DFT results

Task: estimate the PET-OMat-S (machine-learned potential) result for W2CoSi in F-43m, no. 216.
Answer: lowest optical phonon at the zone centre (negative if imaginary) 151.3 cm⁻¹

Q: What does SevenNet-l3i5 (machine-learned potential) give for LuAlSi2O7 in C2/c, no. 15?
A: The lowest optical phonon at the zone centre (negative if imaginary) is -162.3 cm⁻¹.

Task: estimate the PET-OMat-S (machine-learned potential) result for TiAgGa2 in P4/mmm, no. 123.
Answer: lowest optical phonon at the zone centre (negative if imaginary) 106.2 cm⁻¹

Task: estimate the r²SCAN result for TiW in Cmmm (+2% biaxial strain in the (001) plane).
Answer: lowest optical phonon at the zone centre (negative if imaginary) 147.0 cm⁻¹

Task: estimate the GGA-PBEsol result for AuAgCl2 in R3m, no. 160.
Answer: lowest optical phonon at the zone centre (negative if imaginary) -70.57 cm⁻¹

Q: What does MACE-MPA-0 (machine-learned potential) give for Sr2LaBiO6 in P4/mmm, no. 123?
A: The lowest optical phonon at the zone centre (negative if imaginary) is -144.1 cm⁻¹.

Task: estimate the GGA-PBE result for Zr2CN in P4/mmm, no. 123.
Answer: lowest optical phonon at the zone centre (negative if imaginary) 211.5 cm⁻¹

Task: estimate the EAM (force field) result for TaMo in Cmmm (+2.25% biaxial strain in the (100) plane).
Answer: lowest optical phonon at the zone centre (negative if imaginary) 107.1 cm⁻¹

Task: estimate the PET-MAD-S 1.6+D3(BJ) (machine-learned potential) result for rock-salt ZnO in Fm-3m, no. 225 (+0.5% biaxial strain in the (001) plane).
Answer: lowest optical phonon at the zone centre (negative if imaginary) 252.1 cm⁻¹

Task: estimate the PET-OMat-S (machine-learned potential) result for ScTaPd2Ge2 in R3m, no. 160.
Answer: lowest optical phonon at the zone centre (negative if imaginary) 73.44 cm⁻¹

Q: What does MACE-MPA-0 (machine-learned potential) give for Na2InCrO4 in C2/m?
A: The lowest optical phonon at the zone centre (negative if imaginary) is 146.0 cm⁻¹.

Task: estimate the PET-OMat-S+D3(BJ) (machine-learned potential) result for anatase TiO2 in I41/amd.
Answer: lowest optical phonon at the zone centre (negative if imaginary) 114.9 cm⁻¹

Task: estimate the PET-OMat-S (machine-learned potential) result for Pb2CGe in R3m, no. 160.
Answer: lowest optical phonon at the zone centre (negative if imaginary) 14.91 cm⁻¹

Task: estimate the SevenNet-l3i5+D3(BJ) (machine-learned potential) result for CdHgSe2 in P-4m2, no. 115 (+1% biaxial strain in the (001) plane).
Answer: lowest optical phonon at the zone centre (negative if imaginary) 24.78 cm⁻¹

Task: estimate the GGA-PBE result for InGaAlAs3 in P3m1, no. 156.
Answer: lowest optical phonon at the zone centre (negative if imaginary) 48.15 cm⁻¹

Task: estimate the SevenNet-l3i5 (machine-learned potential) result for HfZrN2 in P4/mmm, no. 123 (+3% biaxial strain in the (001) plane).
Answer: lowest optical phonon at the zone centre (negative if imaginary) 128.5 cm⁻¹

Task: estimate the GGA-PBEsol result for SnSi5C6 in P3m1, no. 156 (at 6 GPa).
Answer: lowest optical phonon at the zone centre (negative if imaginary) 88.59 cm⁻¹

Q: What does GGA-PBE give for KLaZr2O6 in P4/mmm, no. 123?
A: The lowest optical phonon at the zone centre (negative if imaginary) is -86.57 cm⁻¹, the mean electronic relative permittivity is 4.743, the long-wavelength refractive index (mean over directions) is 2.178 and the birefringence (extraordinary less ordinary index) is -0.025.

Q: What does Stillinger-Weber (force field) give for HgZnSe2 in P3m1 (+2% uniaxial strain along [0001], other dimensions held)?
A: The lowest optical phonon at the zone centre (negative if imaginary) is 59.58 cm⁻¹.

Task: estimate the GGA-PBEsol result for Ga2AlN2Sb in P3m1, no. 156.
Answer: lowest optical phonon at the zone centre (negative if imaginary) 32.31 cm⁻¹

Q: What does PET-MAD-S 1.6+D3(BJ) (machine-learned potential) give for S in P3_221, no. 154 (-1.5% uniaxial strain along [1-100])?
A: The lowest optical phonon at the zone centre (negative if imaginary) is 118.4 cm⁻¹.

Task: estimate the MEAM (force field) result for FeMn2 in P-3m1, no. 164.
Answer: lowest optical phonon at the zone centre (negative if imaginary) 67.30 cm⁻¹

Task: estimate the PET-OMat-S (machine-learned potential) result for SrCu2O3 in Cmmm.
Answer: lowest optical phonon at the zone centre (negative if imaginary) 78.17 cm⁻¹

Task: estimate the SevenNet-l3i5 (machine-learned potential) result for Ag2TaSbO6 in R-3.
Answer: lowest optical phonon at the zone centre (negative if imaginary) 72.73 cm⁻¹